Computed values

Within HSE, SrC2 [P4_2/mnm, tetragonal] is found to have a calculated band gap of 3.14 eV.